1. Zn2SiS2 [R3m], temperature: 600: Boltzmann equation in r2SCAN κ_l,avg (600 K, phonon BTE, r2SCAN) 9.23 W/m-K, lowest directional κ_L at 600 K (r2SCAN, phonon BTE) 7.85 W/m-K, max/min LTC anisotropy at 600 K (DFT-r2SCAN + BTE) 1.26, mean relative phonon linewidth at 600 K (BTE, r2SCAN) 3.33 %, ratio of coherence conductivity κ_c to total lattice thermal conductivity κ_L at 600 K (BTE with the r2SCAN functional) 2.70 %